First-principles data

crystal	symmetry	case	method	remark	smallest-magnitude principal value of the ⁷³Ge hyperfine tensor [MHz]	⁷³Ge principal hyperfine coupling constant of intermediate magnitude [MHz]	principal ⁷³Ge HFCC of greatest magnitude [MHz]
zinc-blende SiGe	F-43m	interstitial vanadium (V, which isn't a vacancy), an ordered alloy, charge +1, spin 2, about Td symmetry, nucleus: Ge with 4 Si at 2.40 Å, 6.21 Å from the atom with the most spin, mean of 24 alike	HSE06	the ground state is unsure; a mean over unlike nuclei or directions; the isotropic part lacks core polarization	-0.39	-0.42	-0.53
Ge	-	substitutional Au (Au_Ge), at the measured lattice, charge -2, spin 1/2, about Cs symmetry, nucleus: Ge with 3 Ge at 2.43 to 2.46 Å and 1 Au at 2.45 Å, with the most spin	HSE06	sensitive to the k-mesh; rough, as it's sensitive to the k-mesh; the isotropic part lacks core polarization	-83.4	-84.1	-114
alpha-quartz GeO2	P3121	Y on Ge's site, charge 0, spin 1/2, about C1 symmetry, nucleus: Ge with 4 O at 1.74 Å, 3.69 Å from the atom with the most spin	HSE06	a lower, rearranged state exists; the isotropic part lacks core polarization	0.50	0.64	0.67
AlN	-	Ge–Ge defect pair (Ge_Al–Ge_Al), charge -1, spin 1/2, about Cs symmetry, nucleus: Ge with 4 N at 1.88 to 2.01 Å, part of the defect and with the most spin	HSE06	this charge is never the stable one; the isotropic part lacks core polarization	-606	-606	-633
cubic Y2O3	-	Ge–Zr defect pair (Ge_Y–Zr_Y), charge +1, spin 1/2, on the Y site with 6 O at a mean 2.28 Å and the Y site with 6 O at a mean 2.28 Å, about C1 symmetry, nucleus: Ge with 3 O at 1.84 to 1.90 Å, part of the defect and with the most spin	HSE06	this charge is never the stable one; the isotropic part lacks core polarization	-835	-836	-884